Q: What does PBE0-D3(BJ)//ωB97X-D3(BJ) give for the gas-phase dissociative ionization e⁻ + CoCl2(SMe2) → CoCl2 + Me2S⁺ + 2 e⁻ (remark: not checked against measurements)?
A: The thermochemical threshold energy at 0 K is 9.50 eV.

Q: What does B2GP-PLYP-D3(BJ)//ωB97X-D3(BJ) give for the gas-phase dissociative ionization e⁻ + Ru(CO)4(CNMe) → Ru(CO)4⁺ + CNMe + 2 e⁻ (CNMe: methyl isocyanide) (remark: not checked against measurements)?
A: The thermochemical threshold energy at 0 K is 9.55 eV.

Task: estimate the PBE0-D3(BJ)//ωB97X-D3(BJ) result for the dipolar dissociation (DD) channel e⁻ + TiOBr → Br⁻ + [TiO]⁺ + e⁻ (gas phase) (remark: not checked against measurements).
Answer: thermochemical threshold energy at 0 K 7.63 eV

Task: estimate the PBE0-D3(BJ)//ωB97X-D3(BJ) result for the gas-phase dissociative ionization e⁻ + RhCp(CO)(N2) → RhCp(CO)⁺ + N2 + 2 e⁻ (remark: not checked against measurements).
Answer: thermochemical threshold energy at 0 K 7.92 eV

Q: What does ωB97M-V//ωB97X-D3(BJ) give for the gas-phase dissociative electron attachment e⁻ + HfCl2(NEtMe) → HfCl2⁻ + NEtMe (remark: not checked against measurements)?
A: The thermochemical threshold energy at 0 K is 2.66 eV.

Q: What does ωB97M-V//ωB97X-D3(BJ) give for the gas-phase dissociative ionization e⁻ + CoMe(CO)3 → CoMe(CO)2 + CO⁺ + 2 e⁻ (remark: not checked against measurements; the double hybrid and the other functionals disagree; a ground state's spin is unsure)?
A: The thermochemical threshold energy at 0 K is 14.99 eV.

Q: What does PBE0-D3(BJ)//ωB97X-D3(BJ) give for the gas-phase ion-pair formation e⁻ + HNCO → CO⁺ + NH⁻ + e⁻ (parent molecule: isocyanic acid) (remark: not checked against measurements)?
A: The thermochemical threshold energy at 0 K is 17.80 eV.

Q: What does PBE0-D3(BJ)//ωB97X-D3(BJ) give for the gas-phase dissociative electron attachment e⁻ + ZrCp2 → ZrCp⁻ + Cp (remark: not checked against measurements)?
A: The thermochemical threshold energy at 0 K is 4.11 eV.

Q: What does B2GP-PLYP-D3(BJ)//ωB97X-D3(BJ) give for the reaction SeI2(g) + e⁻ → SeI(g) + I⁻(g) (remark: not checked against measurements)?
A: The thermochemical threshold energy at 0 K is -1.41 eV.

Task: estimate the r2SCAN-D4//ωB97X-D3(BJ) result for the gas-phase dissociative ionization e⁻ + Hf(SiH3)(OMe)3 → Hf(OMe)3 + SiH3⁺ + 2 e⁻ (remark: not checked against measurements).
Answer: thermochemical threshold energy at 0 K 11.06 eV

Q: What does PBE0-D3(BJ)//ωB97X-D3(BJ) give for the gas-phase dissociative electron attachment e⁻ + PH2(SiH3) → PH(SiH3) + H⁻ (remark: not checked against measurements)?
A: The thermochemical threshold energy at 0 K is 2.75 eV.

Q: What does ωB97M-V//ωB97X-D3(BJ) give for the gas-phase dissociative electron attachment e⁻ + BMe(NH2) → B(NH2) + CH3⁻ (remark: not checked against measurements)?
A: The thermochemical threshold energy at 0 K is 2.79 eV.

Q: What does B2GP-PLYP-D3(BJ)//ωB97X-D3(BJ) give for the gas-phase dissociative ionization e⁻ + Hf(NH2)(NMe2) → Hf(NMe2) + NH2⁺ + 2 e⁻ (remark: not checked against measurements)?
A: The thermochemical threshold energy at 0 K is 15.54 eV.

Q: What does B2GP-PLYP-D3(BJ)//ωB97X-D3(BJ) give for the gas-phase dissociative electron attachment e⁻ + Te(iPr)Cl → TeCl + iPr⁻ (remark: not checked against measurements)?
A: The thermochemical threshold energy at 0 K is 2.45 eV.

Task: estimate the B2GP-PLYP-D3(BJ)//ωB97X-D3(BJ) result for the gas-phase dissociative ionization e⁻ + Ta(O)Me → TaO + CH3⁺ + 2 e⁻ (remark: not checked against measurements).
Answer: thermochemical threshold energy at 0 K 12.32 eV

Task: estimate the PBE0-D3(BJ)//ωB97X-D3(BJ) result for the gas-phase electron-impact dissociative ionization AsH(SiH3) + e⁻ → As(SiH3)⁺ (rearranged) + H + 2e⁻ (remark: not checked against measurements).
Answer: thermochemical threshold energy at 0 K 11.13 eV

Task: estimate the ωB97M-V//ωB97X-D3(BJ) result for the reaction IrH(CO)4(g) + e⁻ → Ir(CO)4(g) + H⁻(g) (remark: not checked against measurements).
Answer: thermochemical threshold energy at 0 K 2.45 eV

Task: estimate the ωB97M-V//ωB97X-D3(BJ) result for the NbO(NH2)2⁺ + NH2 + 2e⁻ channel in electron ionization of gas-phase NbO(NH2)3 (remark: not checked against measurements; a structure keeps a stray imaginary mode).
Answer: thermochemical threshold energy at 0 K 11.04 eV

Task: estimate the B2GP-PLYP-D3(BJ)//ωB97X-D3(BJ) result for the gas-phase EI fragmentation pathway C4F10 + e⁻ → CF3CFCF2CF3 + F⁺ + 2e⁻ (parent molecule: decafluorobutane) (remark: this method's mean absolute error is over its lab check's limit).
Answer: thermochemical threshold energy at 0 K 22.16 eV

Task: estimate the B2GP-PLYP-D3(BJ)//ωB97X-D3(BJ) result for the gas-phase dissociative electron attachment e⁻ + CoMe(CO)4 → Co(CO)4 + CH3⁻ (remark: not checked against measurements; the double hybrid and the other functionals disagree; spin-contaminated).
Answer: thermochemical threshold energy at 0 K 2.94 eV

Q: What does CCSD(T)//ωB97X-D3(BJ) give for the gas-phase dissociative ionization e⁻ + InMePh → InPh + CH3⁺ + 2 e⁻ (remark: not checked against measurements)?
A: The thermochemical threshold energy at 0 K is 10.83 eV.

Task: estimate the CCSD(T)//ωB97X-D3(BJ) result for the gas-phase dissociative electron attachment e⁻ + SiF3(NHMe) → SiF3⁻ + NHMe (remark: not checked against measurements).
Answer: thermochemical threshold energy at 0 K 2.47 eV

Task: estimate the r2SCAN-D4//ωB97X-D3(BJ) result for the gas-phase DEA pathway of CH3CF2 with CF2⁻ as the ionic fragment and CH3 as the neutral fragment (parent molecule: 1,1-difluoroethyl radical) (remark: not checked against measurements).
Answer: thermochemical threshold energy at 0 K 2.28 eV

Q: What does ωB97M-V//ωB97X-D3(BJ) give for the gas-phase EI fragmentation pathway Si(O)H + e⁻ → SiO + H⁺ + 2e⁻ (remark: not checked against measurements)?
A: The thermochemical threshold energy at 0 K is 14.27 eV.